gas-phase reaction TiCl3(NEt2) → TiHCl3 + EtN=CHMe
functional: ωB97M-V//PBE0-D3(BJ)
remark: not checked against measurements
reaction enthalpy at 298 K: 208.1 kJ/mol
Gibbs energy of reaction at 298 K and 1 bar: 155 kJ/mol
Gibbs energy of reaction at 500 K and 1 bar: 116 kJ/mol
Gibbs energy of reaction at 700 K and 1 bar: 77 kJ/mol

AlIr (Pm-3m, no. 221), P trapped at a vacancy of Ir, P coordinated by 8 Al and 6 Ir, vacancy formation energy included, P referenced to P2 gas and removed Ir to elemental Ir
functional: PBEsol on rescaled r2SCAN geometries
remark: not checked against measurements; the real crystal is probably full of vacancies, unlike this ideal one
solution energy (without zero-point energy): 1.89 eV
solution energy (with zero-point energy from r2SCAN): 1.90 eV